Calculated properties

At the HSE06 hybrid DFT level, interstitial O near the interface of amorphous SiO2 on amorphous InGaZnO4 (1.7 Å into the amorphous InGaZnO4 from interface 2, bonded to 1 O at charge +2, bonded to 1 Ga + 1 In + 1 Zn at charge -2) (remark: one site in one model; the glass itself may hold the carrier; not converged with the cell's size; this method missed its lab check) shows a thermodynamic charge-state transition energy (+2/+1) measured from the valence band top of amorphous InGaZnO4 of 0.35 eV, a conduction band minimum of amorphous InGaZnO4 minus the (+2/+1) charge transition level of 2.28 eV, a thermodynamic charge-state transition energy (+2/+1) measured from the valence band top of amorphous SiO2 of 1.51 eV, a conduction band minimum of amorphous SiO2 minus the (+2/+1) charge transition level of 5.96 eV, a thermodynamic charge-state transition energy (0/-2) measured from the valence band top of amorphous InGaZnO4 of 2.09 eV and a conduction band minimum of amorphous InGaZnO4 minus the (0/-2) charge transition level of 0.54 eV.